## amorphous InGaZnO4, Zn atom (neighbours O at 1.89, 1.96 and 2.11 Å; H at 1.59 Å; nearest metal Ga at 2.92 Å; 1.59 Å from the defect) at interstitial H (charge -1; as H on metal; nearest metals Zn at 1.6 Å, In at 1.9 Å, Zn at 2.6 Å, Ga at 3.0 Å and In at 3.3 Å)
r²SCAN results
remark: such values missed their lab check; a learned potential made the glass; usually not the lowest form at this charge
⁶⁷Zn quadrupolar coupling constant C_Q: 25.9 MHz
electric-field-gradient (EFG) asymmetry η: 0.87